According to HSE03, In2Se (space group P-3m1) (remark: without LO-TO splitting) has a highest zone-center phonon frequency of 116 cm-1.
According to AM05, YSc2GaN4 (yttrium scandium gallium nitride) (space group Pmmm) (at the lattice parameters of YSc2InN4) has a computed smallest direct gap of 0.530 eV.
At the HSE06 hybrid DFT level, Ba2InO3F (space group P4/nmm) (-1% (001) biaxial strain) shows a computed smallest direct gap of 4.558 eV.
According to DFT (PBEsol), WAlO4 (space group C2/m) has an elastic Debye temperature of 667.0 K.
According to vdW-DF2, 1T-niobium(IV) sulfide has a density of states within about 0.4 eV of the Fermi level of 0.632 states/eV per atom.
At the r2SCAN-L level, Zr8Pt2AgAu intermetallic (space group I4/mmm) (-0.8% (100) biaxial strain) shows a density of states within about 0.4 eV of the Fermi level of 0.645 states/eV per atom.
At the r2SCAN+rVV10 level, Ti8Mo2CuNi (space group I4/mmm) shows a formation energy of -0.08 eV/atom.
At the r2SCAN meta-GGA level, FeNi2HgN (iron nickel mercury nitride) (space group P4/mmm) shows a net magnetic moment of 0.56 μB/atom.
According to r2SCAN meta-GGA, Mg3Rh2Au (space group Cmmm) (on the lattice of Mg3Rh2Ni) has an electron-phonon coupling constant λ of 0.094 and an electrons' mean free path at 300 K of 44.44 nm.
According to r2SCAN meta-GGA, Be4SO3 (space group P-43m) has a density of 2.807 g/cm³, a mean distance to the nearest neighbour of 1.752 Å, a lattice constant a of 4.095 Å, a mean distance from S to its 4 nearest neighbours of 1.944 Å and a mean distance from O to its 4 nearest neighbours of 1.724 Å.
At the PET-OMat-S (machine-learned potential) level, NbVSe5 (space group C2) shows a formation energy of -0.46 eV/atom.
At the MACE-MPA-0 (machine-learned potential) level, paramontroseite vanadium(IV) oxide (+2% (001) biaxial strain) (remark: doubtful: it relaxed to a cell whose proportions differ from the given one's by over 8%; without LO-TO splitting) shows a highest zone-center phonon frequency of 686 cm-1. Experimentally, unstrained VO2 (low-temperature phase, P21/c) has a highest zone-centre phonon of 710 cm⁻¹ (infrared-active, E perpendicular to a_m, infrared spectroscopy).